Calculated properties

Q: What does r2SCAN meta-GGA give for a (001)-cut slab of tin dioxide (SnO2) (thickness: approx. 8 Å)?
A: The computed lowest direct band-gap energy E_dir is 1.002 eV.